diamond cubic silicon, point defect Cu_{Si}, q = -1, n_def = 1 × 10²⁰ cm⁻³, no scattering by free carriers | HSE06 (partly with r²SCAN force constants) + T-matrix and Boltzmann transport (remark: the same calculation in r2SCAN missed its lab check on dopants that give free carriers; rough, as its electronic state depends on the k-points; the force constants are rough) | mean defect-induced phonon scattering rate at 1 THz 1.9 ns⁻¹ | mean defect-induced phonon scattering rate at 1.5 THz 18 ns⁻¹ | mean defect-induced phonon scattering rate at 2 THz 220 ns⁻¹ | mean defect-induced phonon scattering rate at 3 THz 230 ns⁻¹ | mean defect-induced phonon scattering rate at 4 THz 160 ns⁻¹ | mean defect-induced phonon scattering rate at 6 THz 120 ns⁻¹
fcc Rh Σ29(730)/[001] symmetric tilt boundary | RPBE (remark: not checked against measurements) | interfacial work of separation 3.11 J/m^2
hydroxylated m-ZrO2(-111) with 4.5 bridging OH/nm², reaction Ru(tmm)(CO)3 → Ru(tmm)(CO)2* + CO (Ru(tmm)(CO)3 = tricarbonyl(trimethylenemethane)ruthenium), 1.33 nm² surface unit cell, gas-phase pressure of 10 Pa | transition-state theory on optB88-vdW//r²SCAN+rVV10 (remark: r2SCAN+rVV10 missed its lab check on sticking probabilities) | log10 of the site-normalised net rate (s⁻¹) at 150 °C, parallel reactions not considered -9.1 | log10 of the site-normalised net rate (s⁻¹) at 250 °C, parallel reactions not considered -7.5 | log10 of the site-normalised net rate (s⁻¹) at 350 °C, parallel reactions not considered -6.4 | log10 of the site-normalised net rate (s⁻¹) at 450 °C, parallel reactions not considered -5.6
the reaction Zn(N(CH3)2)* → Zn* + N(CH3)2* on W(110) | harmonic transition-state theory on RPBE//rev-vdW-DF2 | log₁₀ of the forward rate constant kf (s⁻¹) at 200 °C 12.7 | log₁₀ of the forward rate constant kf (s⁻¹) at 300 °C 12.8 | log₁₀ of the forward rate constant kf (s⁻¹) at 400 °C 12.9 | log10 of the site-normalized backward rate constant in s⁻¹ at unit coverages, 300 °C 9.1
Ta2CrB2 (P4/mbm), r2SCAN structure | HSE06 | average Fermi velocity 4.28 ×10⁵ m/s
Al(CH3)2Cl2* → Al(CH3)Cl2* + CH3* on Al-terminated θ-CuAl2(001) | harmonic transition-state theory on RPBE//rev-vdW-DF2 | log₁₀ of the forward rate constant kf (s⁻¹) at 200 °C 5.2 | log₁₀ of the forward rate constant kf (s⁻¹) at 300 °C 6.4 | log₁₀ of the forward rate constant kf (s⁻¹) at 400 °C 7.2 | log10 of the site-normalized backward rate constant in s⁻¹ at unit coverages, 300 °C 2.8
amorphous InGaO_x (In/Ga = 1/1), O atom (neighbours In at 2.12 Å (which has 5 O), In at 2.17 Å (6 O), In at 2.20 Å (6 O), In at 2.30 Å (6 O)), sample 3, generated by quenching, no defect introduced, smeared by 1 eV, energy axis anchored to the peak position measured for ZnO | r²SCAN with a full core hole (remark: such values missed their lab check; a learned potential made the glass) | onset energy of the oxygen K-edge NEXAFS spectrum at the 0.25 Mb level 531.87 eV | intensity-weighted mean energy of the O K-edge absorption (528–548 eV) 538.16 eV | X-ray absorption peak energy Ep (O K edge, 1st of 3 peaks) 533.3 eV | E_peak (O K-edge XAS, 2nd of 3 peaks) 536.4 eV | hν at O K-edge XAS peak 3 of 3 538.8 eV
α-cristobalite SiO2(101) surface with 4.9 single silanol groups per nm², gain peak (mostly the antisymmetric C-H stretch of CH3 bonded to In) in the infrared difference spectrum (after less before, reacting groups only, field normal to the surface, 20 cm-1 line width) of the step O-H* + InMe3 → O-InMe2* + CH4, A_cell = 1.6 nm² | r²SCAN+rVV10 (remark: not checked against measurements; the product may have lower forms) | IR intensity gain per cell, expressed as a single line of equal peak height 7.9 km/mol
gaseous FeCpH(CO)2⁻, doublet, anion of: dicarbonyl(cyclopentadienyl)hydridoiron | ωB97X-D3(BJ) | minimum bond angle θ(C–Fe–H) 84 deg | largest carbon–iron–hydrogen bond angle 85 deg | ∠(Cp_cent–Fe–H) 123 deg
Re3As7 (Im-3m), crystal structure from r2SCAN | PBEsol + Boltzmann transport with a constant mean free path (remark: the same calculation in r2SCAN missed its lab check; the mean Hall coefficient's sign depends on the scattering that is assumed) | apparent carrier concentration from the magnitude of the mean Hall coefficient at 295 K 5.31 ×10²² cm⁻³ | Hall mobility μH at 295 K per nanometer of mean free path 0.427 cm² V⁻¹ s⁻¹
gaseous triaz, name: the neutral radical of the 1,3-diisopropyltriazenido ligand | r²SCAN-D4//ωB97X-D3(BJ) | adiabatic IE 6.45 eV
Co at the Σ5 (210)[001] symmetric tilt grain boundary in fcc Ir, substituted for Ir, areal solute concentration 3.03 atoms/nm² | LDA + Landauer transport (remark: the same calculation in r2SCAN missed its lab check on pure metals' clean boundaries; what a magnetic solute adds depends strongly on the functional; may not be converged) | specific resistance of the spin-up channel 1.13 fΩ m² | specific resistance for spin-down electrons 0.994 fΩ m²